[PBE] Ge₃PbSi₂ [P3m1], +0.75% biaxial strain in the (0001) plane ({111} of the parent cubic lattice): density of states N(E) averaged over approximately E_F ± 0.4 eV = 0.144 states/eV per atom
[PBEsol] ordered AlP₀.₅As₀.₅ [P4̄m2]: computed maximum gap around the Fermi energy = 1.106 eV, computed E_gap (HOMO-LUMO) = 1.106 eV
[r2SCAN] GeSi₅ [Cm], substitutional antimony impurity at the germanium site (site 1 of 2), Sb doping level: 25%: a-axis lattice constant = 10.79 Å, b-axis length = 3.945 Å, unit-cell edge length c = 12.64 Å, mean dopant–neighbour distance over the 4 closest atoms = 2.581 Å, lattice volume change on a per-atom basis = 1.778 %
[PBEsol] rock-salt LiBr [Fm-3m], (001) surface, 16.2 Å film: average nearest-neighbor distance = 2.645 Å, vertical distance between the film's topmost and bottommost nuclei = 13.66 Å, minimum distance between any two atoms = 2.569 Å